DFT results

the gas-phase reaction Ru(C6H6)(chd) + Si(O)(OSiH3)3 → Ru(cyclo[CH2CHCHCHCHCH])(C6H6) + Si(OH)(OSiH3)3, second reactant: a molecular model of a non-bridging oxygen, which is an Si-O radical; surface modeled: silica; chd: 1,3-cyclohexadiene / collision theory for hard spheres 5 Å across (remark: not checked against measurements; no saddle was found, and the real rate may be far lower) / log10 of an upper limit on the rate constant (cm³ molecule⁻¹ s⁻¹) at 100 °C in the high-pressure limit: -9.7 / log10 of an upper limit on the rate constant (cm³ molecule⁻¹ s⁻¹) at 200 °C in the high-pressure limit: -9.6 / log10 of an upper limit on the rate constant (cm³ molecule⁻¹ s⁻¹) at 300 °C in the high-pressure limit: -9.6 / log10 of an upper limit on the rate constant (cm³ molecule⁻¹ s⁻¹) at 400 °C in the high-pressure limit: -9.5
Al<sub>2</sub>O<sub>3</sub>(0001) (α phase, clean surface), Si atom (in C6H16NSi; bonded to 2 H and N, and to O of the surface) of reacted SiH3(NiPr2) (split into C6H16NSi (on Al and O) and H (on Al)), coverage 0.73 per nm² / r²SCAN ΔSCF on r²SCAN+rVV10 geometries (remark: its lab check passed, but had no case like this; other products may be lower) / binding energy E<sub>b</sub> of the silicon 2p3/2 level with respect to the vacuum level of the surface without adsorbates (calibrated to one measured line): 107.07 eV
loss of one H atom from adsorbed SiH<sub>3</sub>OH to the Mo(321) surface, leaving SiH<sub>2</sub>OH* and H* / RPBE//rev-vdW-DF2 (remark: it probably has a faster way to split; the top lies below the separated reactants or products) / forward barrier E<sub>a</sub>,fwd, referenced to the adsorbed reactant: -0.01 eV / saddle-point energy with respect to the gaseous reactant: -1.67 eV
wurtzite CoO(0001) with 5.7 bridging OH per nm² (a model of cobalt's native oxide), inhibitor layer of butylphosphonic acid (bound by BuPO3H2 → PC4H10O3* + H*), 1.40 nm² cell / rev-vdW-DF2//r²SCAN+rVV10 (remark: r2SCAN+rVV10 missed its lab check on layers' densities and losses; some protons have moved; this method nearly closes the oxide's gap) / areal density at saturation (limit: no sites left, or further molecules bound more than 1.3 eV less strongly than the first): 2.8 molecules per nm²
reduced-density amorphous InGaZnO<sub>4</sub> (ρ = 5.53 g cm⁻³), In atom (neighbours O at 2.09, 2.13, 2.18, 2.18, 2.19 and 2.19 Å; nearest metal Zn at 2.96 Å; 4.18 Å from the defect) at interstitial H (charge 0; as H on metal; nearest metals Zn at 1.7 Å, Zn at 1.8 Å, Ga at 2.6 Å, Ga at 3.3 Å and Zn at 3.3 Å) / HSE06 on r²SCAN geometries (remark: a learned potential made the glass; this form is never the stable one in HSE06) / atomic s spin population ρ<sub>s</sub> in the PAW sphere: -0.003 electrons / atomic p spin population (PAW sphere): 0.002 electrons / local d spin magnetization in the PAW sphere: 0.005 electrons
monoclinic zirconium oxide, zirconium-site rhenium, net spin 1 μB at charge +2 and 2 μB at charge +1 / HSE06 + one-dimensional multiphonon theory (remark: the host also self-traps holes; from an extrapolated curve; such values missed their lab check badly, and real capture can be far faster) / hole capture cross-section σ<sub>p</sub> at room temperature via direct multiphonon emission, defect charge q = +1 before capture: 8.4e-21 cm² / hole capture cross-section σ<sub>p</sub> at 150 K via direct multiphonon emission, defect charge q = +1 before capture: 5.6e-22 cm² / hole capture cross-section σ<sub>p</sub> at 450 K via direct multiphonon emission, defect charge q = +1 before capture: 5.5e-20 cm² / hole capture coefficient C<sub>p</sub> at room temperature by direct multiphonon capture, initial charge state +1: 5.4e-14 cm³/s / E<sub>a</sub>(σ<sub>p</sub>) near 300 K, q = +1 before capture: 0.11 eV
zinc-blende aluminium arsenide, potassium interstitial defect / r²SCAN with HSE06 band edges + a hydrogenic model with r²SCAN's band mass (remark: a lower state may be missing) / (+/0) level relative to the valence band maximum: 2.05 eV / (+/0) level's depth below the conduction band minimum: 0.04 eV
hydrogenated amorphous silicon carbide (a-SiC:H, 42 at.% H, Si<sub>40</sub>C<sub>44</sub>H<sub>60</sub> cell), reaction Si-CH3 + NH3 → Si-NH2 + CH4 of one molecule with one Si-CH3 bond, lowest found in a search over such bonds / rev-vdW-DF2 on r²SCAN+rVV10 geometries (remark: the same calculation in r2SCAN+rVV10 missed its lab check on reaction energies; the glass is a bond-switching model) / net reaction energy (zero at infinitely separated molecule and glass, byproduct evolved as free gas, exothermic negative): -0.77 eV
gas-phase dissociative ionization e⁻ + P(vinyl)2 → P(vinyl)⁺ (rearranged) + C2H3 + 2 e⁻ / CCSD(T)//ωB97X-D3(BJ) (remark: not checked against measurements) / thermodynamic threshold energy at 0 K: 11.96 eV
gas-phase reaction [CaEt2]2 → 2 CaEt2 / a collision-limit estimate on ωB97M(2)//PBE0-D3(BJ) (remark: not checked against measurements) / maximum possible log10 k∞ at 200 °C, k∞ in s⁻¹: -7.4 / maximum possible log10 k∞ at 300 °C, k∞ in s⁻¹: -2.7 / maximum possible log10 k∞ at 400 °C, k∞ in s⁻¹: 0.6
aqueous conversion of [Hf(H3SiO4)(OH)4(H2O)]⁻ (octahedral, singlet, ligand bound by 1 O, protonated at O ×3) to [Hf(H3SiO4)(OH)4]⁻ (trigonal bipyramidal, singlet, ligand bound by 1 O, protonated at O ×3), balanced by liquid water; ligand, in any protonation state: silicate / PBE0-D3(BJ)/SMD//B3LYP-D4 with no outer waters (remark: not checked against measurements) / ΔG°(25 °C): 2.6 kJ/mol
AlN (wurtzite), La content 8.33% of cation sites, (0001) film at -3% biaxial strain, one quasi-random Al44La4N48 cell, uniform polarization reversal through the layered hexagonal structure / DFT-PBEsol (remark: not checked against measurements) / ΔE<sub>sw</sub> (switching barrier): 561.2 meV per formula unit / E<sub>reversed</sub> − E<sub>initial</sub> (dopants fixed in place): 0.3 meV per formula unit / P<sub>s</sub> along c (ΔP/2): 141.2 μC/cm²
peroxo species hosting self-trapped holes (charge state +2) in amorphous In-Ga-Zn-O (cation composition 3:1:1), on atoms within a few Å of an O site at the top of the valence band, originally bonded to Zn at 1.93 Å, In at 2.15 Å, In at 2.22 Å, In at 2.26 Å, Fermi level at the conduction band minimum, against the perfect film / DD-PBE0 (remark: a learned potential made the glass; not checked against measurements, and a related check on crystals missed; one site in one model) / energy required to form the defect in charge state +2: 3.48 eV
H-terminated Si<sub>0.5</sub>Ge<sub>0.5</sub>(100)-(2×1) (one H per dimer atom) after adsorption of 6.5 O atoms/nm², 1.23 nm² cell / r²SCAN+rVV10 (remark: a rebuilt layer, which a real surface needn't reach; one random arrangement of the alloy; this method missed its lab check on level shifts) / vacuum level shift relative to the unmodified surface, referenced to the electrostatic potential deep in the slab: 0.26 eV
BCl(a) → B(a) + Cl(a) dissociation step on the Rh(211) facet / RPBE//rev-vdW-DF2 / forward barrier E<sub>a</sub>,fwd, referenced to the adsorbed reactant: 0.24 eV
BH<sub>2</sub>Br on W(110) / rev-vdW-DF2 (remark: this method missed its lab check on binding energies) / adsorption Gibbs free energy ΔG<sub>ads</sub>(T, p) at T = 200 °C and p = 10 Pa, harmonic approximation: -1.79 eV / adsorption Gibbs free energy ΔG<sub>ads</sub>(T, p) at T = 300 °C and p = 10 Pa, harmonic approximation: -1.52 eV / adsorption Gibbs free energy ΔG<sub>ads</sub>(T, p) at T = 400 °C and p = 10 Pa, harmonic approximation: -1.26 eV